With DFT (r2SCAN), we obtain for the vanadium nitride V3N2 in Pmn21, no. 31 an E_f of -1.12 eV/atom.
With DFT (r2SCAN), we obtain for brownmillerite Sr2ScGaO5 a bulk modulus K of 123 GPa.
With hybrid DFT (HSE06), we obtain for Y2Se3 in Fddd a calculated direct gap Eg^dir of 2.11 eV.
With DFT (r2SCAN), we obtain for the tantalum niobium boride Ta3Nb2B6 in Amm2, no. 38 a net magnetic moment μ of 0.00 μB/atom.